Simulation summary

KPbF2Br (space group Cmcm) | optB86b-vdW (remark: doubtful) | mh* (harmonic average over directions) 1.643 m₀
ZnGePAs (space group #9) | PBEsol+D3(BJ) | calculated electronic band gap 0.74 eV
stannite Cu2ZnGeS4 (space group #121), Co_Cu, 1 in 10 | DFT (r2SCAN) | total spin moment per cell 2 μ_B | highest spin magnetic moment among all atomic sites 1.814 μ_B
Fe3Al2 (space group Fdd2), (100) surface, 6.4 Å film | DFT (PBEsol) (remark: doubtful: the cells may differ in a second way, such as a distortion that only some of them made, so their differences needn't come from the stated change) | surface energy 2.03 J m-2
Li2ZnSi (110) (space group #216), 8.5 Å film | DFT-LDA | work function φ 3.25 eV
TiRhAl5 (space group #123) | DFT (r2SCAN) | a-axis length 4.120 Å | lattice parameter c 6.587 Å
PdPbF6 (space group R-3m), Cr substituting for Pd, 1 in 4 | DFT (PBEsol) | total spin moment per cell 2 μ_B | highest spin magnetic moment among all atomic sites 1.681 μ_B
Y3CoTe (space group #11) | DFT (PBEsol) | E_form -0.68 eV/atom
HfNi12Al3 (space group P4/mmm) | hybrid DFT (HSE06) | density of states N(E) averaged over approximately EF ± 0.4 eV 0.230 states/eV per atom | spin polarization near the Fermi level 1.74 % | highest spin magnetic moment among all atomic sites 0.629 μ_B
In4GaTe5 (010) (space group #71), 6.1 Å film | DFT (r2SCAN) (remark: doubtful) | density of states N(E) averaged over approximately EF ± 0.2 eV 0.289 states/eV per atom
Li9Sb2As (space group Immm) | DFT (r2SCAN) | atomic volume 16.5 Å³/atom
CoPtGe4 (11-20) (space group #166), 4.1 Å film | BEEF-vdW | work function φ 4.65 eV
InCr4CoSe8 (space group #216), neutral Co_Cr, 28-atom cell, from the pure elements | SevenNet-0 (machine-learned potential) | E_form 1.09 eV
Sr8Ca (001) (space group #139), 11.8 Å film | PET-OMat-S (machine-learned potential) | surface energy 0.31 J m-2
MgTiFe4 (space group #216), Zn_Mg, 1 in 4 | DFT (PBEsol) (remark: doubtful) | energy of substitution -0.17 eV
Ba2GaSnAs (space group #2), neutral Va_Sn, 30-atom cell | hybrid DFT (HSE06) | calculated electronic gap between occupied and empty levels 0.000 eV